According to B3LYP-D4/C-PCM, the eighth intermediate in the aqueous cleavage of the Si-N bond of Si(NH2)2(OH)-N(SiH3)2 (a cluster model of silicon nitride) by water (helped by H3PO4) (3 further explicit waters, etchant at 1 mol/L, associative path; at this point: adduct) has a length of the Si–N bond to the leaving group of 2.016 Å.
According to B3LYP-D4/C-PCM, water-solvated Si(CH3)(NH2)2-NHSiH3 (starting species, no attack yet on the dash-marked bond) has a length of the Si–N bond to the leaving group of 1.739 Å.
According to B3LYP-D4/C-PCM, the fourth transition state in the aqueous cleavage of the Si-N bond of SiF2-NH in the ring SiF2NH(SiH2NH)2 (a cluster model of silicon nitride) by acid hydrolysis with H3O⁺ (3 further explicit waters, etchant at 1 mol/L, associative path; at this point: H transfer) has a length of the Si–N bond to the leaving group of 1.791 Å and an imaginary-mode frequency νi (magnitude) of 915 cm⁻¹.
At the B3LYP-D4/C-PCM level, the second transition state in the aqueous cleavage of the Si-N bond of Si(NHSiH3)3-NH2 (a cluster model of silicon nitride) by H3PO4 with H3O⁺ (3 further explicit waters, etchant at 1 mol/L, its parts already together, associative path; at this point: H transfer) shows a length of the Si–N bond to the leaving group of 2.027 Å and an imaginary-mode frequency νi (magnitude) of 722 cm⁻¹.
According to B3LYP-D4/C-PCM, the intermediate in the aqueous cleavage of the Si-N bond of Si(NHSiH3)3-NH2 (a cluster model of silicon nitride) by water (helped by HF) (3 further explicit waters, etchant at 1 mol/L, associative path; at this point: adduct) has a length of the Si–N bond to the leaving group of 2.081 Å, a Si–O distance to the incoming group of 1.762 Å and an angle subtended at the central atom by the added group and the leaving group of 177 deg.
At the B3LYP-D4/C-PCM level, the sixth transition state in the aqueous cleavage of the Si-N bond of Si(NHSiH3)2F-NHSiH3 (a cluster model of silicon nitride) by HF with HCl (3 further explicit waters, etchant at 1 mol/L, its parts already together, associative path; at this point: Si-N breaks) shows a length of the Si–N bond to the leaving group of 3.004 Å and an imaginary-mode frequency νi (magnitude) of 74 cm⁻¹.
According to B3LYP-D4/C-PCM, the first intermediate in the aqueous cleavage of the Si-N bond of SiF3-N(SiH3)2 (a cluster model of silicon nitride) by two HF (3 further explicit waters, etchant at 1 mol/L, its parts already together, associative path; at this point: adduct) has a length of the Si–N bond to the leaving group of 1.729 Å.
According to B3LYP-D4/C-PCM, the fifth transition state in the aqueous cleavage of the Si-N bond of SiF3-NHSiH3 (a cluster model of silicon nitride) by acetic acid (3 further explicit waters, etchant at 1 mol/L, associative path; at this point: Si-N breaks) has a length of the Si–N bond to the leaving group of 3.135 Å and an imaginary-mode frequency νi (magnitude) of 66 cm⁻¹.
According to ωB97X-D3(BJ), the reactant complex of the gas-phase reaction Si(CH3)3(N(CH3)2) + Si(OH)2(OSiH3)2 → Si(CH3)3(OSi(OH)(OSiH3)2) + HN(CH3)2 (singlet; second reactant: a molecular model of a geminal silanol; surface modeled: silica) has a d(Si–N) for the bond broken by the reaction of 1.77 Å, a Si–N Mayer BO (bond cleaved in the reaction) of 0.92, a d(H–O) for the bond broken by the reaction of 1.00 Å, a H–O Mayer BO (bond cleaved in the reaction) of 0.86, a Si–O distance (bond formed in the reaction) of 3.70 Å and a Si–O Mayer BO (bond made in the reaction) of 0.00.
According to B3LYP-D4/C-PCM, the third intermediate in the aqueous cleavage of the Si-N bond of Si(NH2)3-NHSiH3 (a cluster model of silicon nitride) by OH⁻ with N(CH3)4⁺ (3 further explicit waters, etchant at 1 mol/L, its parts already together, associative path; at this point: adduct) has a length of the Si–N bond to the leaving group of 1.966 Å, a Si–O distance to the incoming group of 1.666 Å and an angle subtended at the central atom by the added group and the leaving group of 89 deg.
According to B3LYP-D4/C-PCM, the second transition state of the Si-N bond-breaking wet-etch reaction of Si(NHSiH3)(NH2)2-NHSiH3 (SiN_x cluster model) with aqueous OH⁻ (3 further explicit waters, etchant at 1 mol/L, associative path; at this point: H transfer) has a length of the Si–N bond to the leaving group of 2.008 Å and an imaginary-mode frequency νi (magnitude) of 934 cm⁻¹.
According to B3LYP-D4/C-PCM, the fourth intermediate in the aqueous cleavage of the Si-N bond of SiH2(NH2)-NHSiH3 (a cluster model of hydrogen-rich nitride or polysilazane) by HF with H3O⁺ (3 further explicit waters, etchant at 1 mol/L, its parts already together, associative path; at this point: adduct) has a length of the Si–N bond to the leaving group of 2.024 Å.
According to B3LYP-D4/C-PCM, the second intermediate in the aqueous cleavage of the Si-N bond of SiF-NH at a corner of the cage Si4(NH)6, whose other corners bear H (a cluster model of silicon nitride) by HF (3 further explicit waters, etchant at 1 mol/L, associative path; at this point: adduct) has a length of the Si–N bond to the leaving group of 2.099 Å.
At the B3LYP-D4/C-PCM level, the third transition state of H2SO4-aided water attack on the silicon nitride model cluster Si(NHSiH3)2(OH)-NHSiH3 in aqueous solution (Si–N cleavage pathway) (3 further explicit waters, etchant at 1 mol/L, its parts already together, associative path; at this point: 2 H transfers) shows a length of the Si–N bond to the leaving group of 1.872 Å and an imaginary-mode frequency νi (magnitude) of 438 cm⁻¹.
According to B3LYP-D4/C-PCM, the sixth transition state in the aqueous cleavage of the Si-N bond of SiF3-N(SiH3)2 (a cluster model of silicon nitride) by H2PO4⁻ (3 further explicit waters, etchant at 1 mol/L, associative path; at this point: Si-N breaks) has a length of the Si–N bond to the leaving group of 2.984 Å and an imaginary-mode frequency νi (magnitude) of 47 cm⁻¹.
At the B3LYP-D4/C-PCM level, the fourth intermediate in the aqueous cleavage of the Si-N bond of SiF3-NHSiH3 (a cluster model of silicon nitride) by F⁻ with NH4⁺ (3 further explicit waters, etchant at 1 mol/L, its parts already together, associative path; at this point: adduct) shows a length of the Si–N bond to the leaving group of 1.994 Å, a Si–O distance to the incoming group of 1.744 Å and an angle subtended at the central atom by the added group and the leaving group of 89 deg.
According to B3LYP-D4/C-PCM, the second transition state of the Si-N bond-breaking wet-etch reaction of Si(OH)3-NHSiH3 (SiN_x cluster model) with aqueous H2F3⁻ (3 further explicit waters, etchant at 1 mol/L, associative path; at this point: Si-N breaks) has a length of the Si–N bond to the leaving group of 2.413 Å and an imaginary-mode frequency νi (magnitude) of 159 cm⁻¹.
At the B3LYP-D4/C-PCM level, the first transition state in the aqueous cleavage of the Si-N bond of Si(NH2)2(OH)-NHSiH3 (a cluster model of silicon nitride) by HF2⁻ with NH4⁺ (3 further explicit waters, etchant at 1 mol/L, its parts already together, associative path; at this point: Si-F forms) shows a length of the Si–N bond to the leaving group of 1.702 Å, an imaginary-mode frequency νi (magnitude) of 126 cm⁻¹, a Si-F distance (forming bond) of 2.433 Å and an entering group–reaction centre–leaving group angle of 81 deg.
According to ωB97X-D3(BJ), the product complex of the gas-phase reaction Si(CH3)2(N(CH3)2)2 + Si(OH)(NH2)3 → Si(CH3)2(N(CH3)2)(OSi(NH2)3) + HN(CH3)2 (singlet; second reactant: a molecular model of a silanol on nitride; surface modeled: silicon nitride) has a d(Si–N) for the bond broken by the reaction of 4.08 Å, a Si–N Mayer BO (bond cleaved in the reaction) of 0.00, a d(H–O) for the bond broken by the reaction of 3.45 Å, a H–O Mayer BO (bond cleaved in the reaction) of 0.00, a Si–O distance (bond formed in the reaction) of 1.64 Å and a Si–O Mayer BO (bond made in the reaction) of 1.15.
At the B3LYP-D4/C-PCM level, the second intermediate formed during Si–N scission of the Si3N4 model cluster Si(OH)3-N(SiH3)2 by H2PO4⁻ in water (3 further explicit waters, etchant at 1 mol/L, associative path; at this point: adduct) shows a length of the Si–N bond to the leaving group of 2.107 Å.
At the B3LYP-D4/C-PCM level, the first saddle point on the pathway for aqueous-phase Si–N cleavage by HF in a Si(NH2)3–NHSiF3 cluster representing silicon nitride (3 further explicit waters, etchant at 1 mol/L, associative path; at this point: Si-F forms) shows a length of the Si–N bond to the leaving group of 1.749 Å, an imaginary-mode frequency νi (magnitude) of 110 cm⁻¹, a Si-F distance (forming bond) of 2.518 Å and an entering group–reaction centre–leaving group angle of 174 deg.
According to B3LYP-D4/C-PCM, TS3 for Si–N cleavage in Si(NH2)3-NHSiH3 (Si3N4 cluster model) by H2F3⁻ in water (3 further explicit waters, etchant at 1 mol/L, associative path; at this point: Si-N breaks) has a length of the Si–N bond to the leaving group of 2.812 Å and an imaginary-mode frequency νi (magnitude) of 99 cm⁻¹.
At the B3LYP-D4/C-PCM level, the first intermediate in the aqueous cleavage of the Si-N bond of SiF3-N(SiH3)2 (a cluster model of silicon nitride) by HF with HCl (3 further explicit waters, etchant at 1 mol/L, its parts already together, associative path; at this point: adduct) shows a length of the Si–N bond to the leaving group of 1.724 Å.
According to ωB97X-V, the transition state of the gas-phase reaction MoO2Br2 + Si(NH2)4 → MoO(OSi(NH2)3)(NH2)Br2 (singlet path; second reactant: a molecular model of an amino group; surface modeled: silicon nitride) (remark: another of the model's groups binds in the highest saddle, which may lie too low) has a breaking Si–N bond length of 1.97 Å, a MBO of the breaking Si–N bond of 0.75, a Mo-N distance (forming bond) of 2.16 Å, a Mayer bond index for the forming Mo-N bond of 0.68, a Si-O distance (forming bond) of 1.85 Å and a Mayer bond index for the forming Si-O bond of 0.70.
At the B3LYP-D4/C-PCM level, the fourth intermediate in the aqueous cleavage of the Si-N bond of SiH2(NH2)-NHSiH3 (a cluster model of hydrogen-rich nitride or polysilazane) by water (helped by H3PO4) (3 further explicit waters, etchant at 1 mol/L, associative path; at this point: adduct) shows a length of the Si–N bond to the leaving group of 1.993 Å.
According to B3LYP-D4/C-PCM, the first transition state in the aqueous cleavage of the Si-N bond of Si(NH2)2F-NH2 (a cluster model of silicon nitride) by F⁻ (3 further explicit waters, etchant at 1 mol/L, associative path; at this point: Si-O forms) has a length of the Si–N bond to the leaving group of 1.709 Å, an imaginary-mode frequency νi (magnitude) of 74 cm⁻¹, a Si-O distance (forming bond) of 2.680 Å and an entering group–reaction centre–leaving group angle of 77 deg.
According to B3LYP-D4/C-PCM, the second TS of Si-N bond scission by HF in aqueous solution (Si(NH2)3-NHSi(OH)3 cluster model of silicon nitride) (3 further explicit waters, etchant at 1 mol/L, associative path; at this point: H transfer) has a length of the Si–N bond to the leaving group of 1.843 Å and an imaginary-mode frequency νi (magnitude) of 425 cm⁻¹.
According to B3LYP-D4/C-PCM, the first intermediate in the aqueous cleavage of the Si-N bond of Si(NH2)3-NH2 (a cluster model of silicon nitride) by water (helped by H2PO4⁻) (3 further explicit waters, etchant at 1 mol/L, associative path; at this point: adduct) has a length of the Si–N bond to the leaving group of 2.060 Å, a Si–O distance to the incoming group of 1.761 Å and an angle subtended at the central atom by the added group and the leaving group of 178 deg.
According to B3LYP-D4/C-PCM, the second transition state in the aqueous cleavage of the Si-N bond of Si(NH2)3-NH2 (a cluster model of silicon nitride) by HF2⁻ with NH4⁺ (3 further explicit waters, etchant at 1 mol/L, its parts already together, associative path; at this point: H transfer) has a length of the Si–N bond to the leaving group of 1.818 Å and an imaginary-mode frequency νi (magnitude) of 918 cm⁻¹.
At the B3LYP-D4/C-PCM level, the intermediate in the aqueous cleavage of the Si-N bond of Si(NHSiH3)3-NH2 (a cluster model of silicon nitride) by acid hydrolysis with H3O⁺ (3 further explicit waters, etchant at 1 mol/L, associative path; at this point: adduct) shows a length of the Si–N bond to the leaving group of 1.990 Å, a Si–O distance to the incoming group of 1.919 Å and an angle subtended at the central atom by the added group and the leaving group of 177 deg.
According to B3LYP-D4/C-PCM, the second intermediate in the aqueous cleavage of the Si-N bond of Si(NH2)3-NHSiF3 (a cluster model of silicon nitride) by acid hydrolysis with H3O⁺ (3 further explicit waters, etchant at 1 mol/L, associative path; at this point: adduct) has a length of the Si–N bond to the leaving group of 1.764 Å, a Si–O distance to the incoming group of 1.658 Å and an angle subtended at the central atom by the added group and the leaving group of 110 deg.
According to B3LYP-D4/C-PCM, the transition state in the aqueous cleavage of the Si-N bond of Si(OH)3-NHBH2 (a cluster model of SiBN) by water (helped by H3PO4) (3 further explicit waters, etchant at 1 mol/L, direct path with no adduct; at this point: Si-O forms and Si-N breaks) has a length of the Si–N bond to the leaving group of 1.913 Å, an imaginary-mode frequency νi (magnitude) of 123 cm⁻¹, a Si-O distance (forming bond) of 2.403 Å and an entering group–reaction centre–leaving group angle of 173 deg.